trigonal MgLaNi2Sn2 (P-3m1); MACE-MPA-0 (machine-learned potential); c44: 43.26 GPa; νH: 0.278; longitudinal wave velocity of the polycrystalline aggregate: 4.286 km s⁻¹; speed of sound (shear waves, polycrystal): 2.376 km s⁻¹; ΘD (elastic): 286.3 K
orthorhombic MgHg4Zn2Te7 (Imm2); PBEsol+D3 (remark: doubtful: it includes the strain energy of another functional's geometry); enthalpy of formation: -0.20 eV/atom